DFT results

- monoclinic ZrO2 in P21/c, Bi on Zr's site, charge 0, spin 1/2, about C1 symmetry, nucleus: O with 2 Zr at 2.07 to 2.09 Å and 1 Bi at 2.20 Å, 2.2 Å from the atom with the most spin: HSE06 (remark: this charge is never the stable one) N_p↑ − N_p↓ in the atom's PAW sphere 0.066 electrons
- monoclinic HfO₂ in #14, Ta_Hf-C_O, charge -2, spin 1/2, on the O site with 4 Hf at a mean 2.20 Å, about C1 symmetry, nucleus: O with 2 Hf at 2.03 to 2.11 Å and 1 Ta at 2.08 Å, 2.08 Å from the atom with the most spin: HSE06 N_p↑ − N_p↓ in the atom's PAW sphere 0.003 electrons
- corundum (Al₂O₃), Tc_Al, charge +3, spin 1/2, about C1 symmetry, nucleus: O with 1 Tc at 1.84 Å and 3 Al at 1.93 to 2.16 Å, 1.84 Å from the atom with the most spin: HSE06 N_p↑ − N_p↓ in the atom's PAW sphere 0.043 electrons